r²SCAN gives rhombohedral Pt3Cu (R-3m) a principal EFG component Vzz at the Cu site of -2.47 ×10²¹ V/m², a quadrupole asymmetry parameter for copper of 0.00, an absolute value of the nuclear quadrupole coupling constant of copper of 13.1 MHz and a max. NQR freq. (Cu) of 6.57 MHz. r²SCAN predicts that monoclinic LaBeThN3 (P21/m) has a principal EFG component Vzz at the La site of -9.71 ×10²¹ V/m², a quadrupole asymmetry parameter for lanthanum of 0.43, an absolute value of the nuclear quadrupole coupling constant of lanthanum of 48.4 MHz, a max. NQR freq. (La) of 10.2 MHz, a principal EFG component Vzz at the Be site of -0.69 ×10²¹ V/m² and a quadrupole asymmetry parameter for beryllium of 0.16. r²SCAN gives tetragonal RhPd2Zn3 (P4/mmm) a principal EFG component Vzz at the Rh site of 1.75 ×10²¹ V/m², a quadrupole asymmetry parameter for rhodium of 0.00, a principal EFG component Vzz at the Pd site of -2.12 ×10²¹ V/m², a quadrupole asymmetry parameter for palladium of 0.00, an absolute value of the nuclear quadrupole coupling constant of palladium of 33.8 MHz and a max. NQR freq. (Pd) of 10.1 MHz. r²SCAN predicts that orthorhombic TiCrCo (Imma) has a principal EFG component Vzz at the Ti site of -1.23 ×10²¹ V/m², a quadrupole asymmetry parameter for titanium of 0.59, an absolute value of the nuclear quadrupole coupling constant of titanium of 7.33 MHz, a max. NQR freq. (Ti) of 1.51 MHz, a principal EFG component Vzz at the Cr site of 2.61 ×10²¹ V/m² and a quadrupole asymmetry parameter for chromium of 0.99. r²SCAN gives tetragonal CaPd9Sn2 (P4/mmm) a principal EFG component Vzz at the Ca site of 0.32 ×10²¹ V/m², a quadrupole asymmetry parameter for calcium of 0.00, an absolute value of the nuclear quadrupole coupling constant of calcium of 0.319 MHz, a max. NQR freq. (Ca) of 0.068 MHz, a principal EFG component Vzz at the Sn site of -1.91 ×10²¹ V/m² and a quadrupole asymmetry parameter for tin of 0.00. r²SCAN gives orthorhombic SrPtP2O7 (Imma) a principal EFG component Vzz at the Sr site of -6.98 ×10²¹ V/m², a quadrupole asymmetry parameter for strontium of 0.25, an absolute value of the nuclear quadrupole coupling constant of strontium of 51.5 MHz, a max. NQR freq. (Sr) of 8.53 MHz, a principal EFG component Vzz at the P site of 4.97 ×10²¹ V/m² and a quadrupole asymmetry parameter for phosphorus of 0.75. r²SCAN predicts that monoclinic HfZr2Pd2Cu2As4 (Pm) has a principal EFG component Vzz at the Hf site of 10.9 ×10²¹ V/m², a quadrupole asymmetry parameter for hafnium of 0.11, an absolute value of the nuclear quadrupole coupling constant of hafnium of 884 MHz and a max. NQR freq. (Hf) of 189 MHz. r²SCAN+rVV10 gives monoclinic BaAg2Bi2 (P21/m) a principal EFG component Vzz at the Ba site of 2.27 ×10²¹ V/m², a quadrupole asymmetry parameter for barium of 0.23, an absolute value of the nuclear quadrupole coupling constant of barium of 12.9 MHz and a max. NQR freq. (Ba) of 6.53 MHz. r²SCAN predicts that monoclinic Mg2Pd2Al3 (C2/m) has a principal EFG component Vzz at the Mg site of -1.62 ×10²¹ V/m², a quadrupole asymmetry parameter for magnesium of 0.45, an absolute value of the nuclear quadrupole coupling constant of magnesium of 7.82 MHz, a max. NQR freq. (Mg) of 2.26 MHz, a principal EFG component Vzz at the Pd site of -6.62 ×10²¹ V/m² and a quadrupole asymmetry parameter for palladium of 0.81. r²SCAN+rVV10 predicts that rhombohedral ordered GeSe0.5S0.5 (R3m) has a principal EFG component Vzz at the Se site of -3.88 ×10²¹ V/m², a quadrupole asymmetry parameter for selenium of 0.00, a principal EFG component Vzz at the S site of -4.93 ×10²¹ V/m², a quadrupole asymmetry parameter for sulfur of 0.00, an absolute value of the nuclear quadrupole coupling constant of sulfur of 8.28 MHz and a max. NQR freq. (S) of 4.14 MHz. r²SCAN predicts that monoclinic Cu3Ag2Au2 (C2/m) has a principal EFG component Vzz at the Ag site of -1.18 ×10²¹ V/m² and a quadrupole asymmetry parameter for silver of 0.33. r²SCAN predicts that monoclinic Na3GaCr2Se6 (C2/m) has a principal EFG component Vzz at the Ga site of 0.67 ×10²¹ V/m², a quadrupole asymmetry parameter for gallium of 0.18, an absolute value of the nuclear quadrupole coupling constant of gallium of 2.75 MHz, a max. NQR freq. (Ga) of 1.38 MHz, a principal EFG component Vzz at the Cr site of 0.66 ×10²¹ V/m² and a quadrupole asymmetry parameter for chromium of 0.07. r²SCAN predicts that cubic InTaF6 (Fm-3m) has a principal EFG component Vzz at the In site of 0.00 ×10²¹ V/m², a principal EFG component Vzz at the Ta site of 0.00 ×10²¹ V/m², a principal EFG component Vzz at the F site of 4.86 ×10²¹ V/m² and a quadrupole asymmetry parameter for fluorine of 0.00. r²SCAN predicts that tetragonal Sc2Mg3Zr (P4/mmm) has a principal EFG component Vzz at the Sc site of -0.71 ×10²¹ V/m², a quadrupole asymmetry parameter for scandium of 0.00, an absolute value of the nuclear quadrupole coupling constant of scandium of 3.77 MHz, a max. NQR freq. (Sc) of 0.808 MHz, a principal EFG component Vzz at the Zr site of 1.94 ×10²¹ V/m² and a quadrupole asymmetry parameter for zirconium of 0.00. r²SCAN+U+rVV10 predicts that rhombohedral Li2Mn3I8 (R-3m) has a principal EFG component Vzz at the Li site of 0.00 ×10²¹ V/m², a principal EFG component Vzz at the Mn site of -0.063 ×10²¹ V/m², a quadrupole asymmetry parameter for manganese of 0.11, an absolute value of the nuclear quadrupole coupling constant of manganese of 0.504 MHz and a max. NQR freq. (Mn) of 0.151 MHz. r²SCAN+rVV10 gives Gd5CuBi3 (P63/mcm) a principal EFG component Vzz at the Cu site of -0.92 ×10²¹ V/m², a quadrupole asymmetry parameter for copper of 0.00, an absolute value of the nuclear quadrupole coupling constant of copper of 4.88 MHz, a max. NQR freq. (Cu) of 2.44 MHz, a principal EFG component Vzz at the Bi site of 11.1 ×10²¹ V/m² and a quadrupole asymmetry parameter for bismuth of 0.47.